Calculated properties

- monoclinic HfO2 in P21/c, Hf-site Ti, charge -2, spin 1, about C1 symmetry, nucleus: Hf with 7 O at 2.04 to 2.28 Å, 3.38 Å from the atom with the most spin: DD-PBE0 on HSE06 geometries (remark: hardly checked against measurements for such a metal; the isotropic part lacks core polarization) isotropic component of the ¹⁷⁷Hf hyperfine tensor 2.67 MHz, ¹⁷⁷Hf anisotropic hyperfine parameter b (A∥ = a + 2b) -0.08 MHz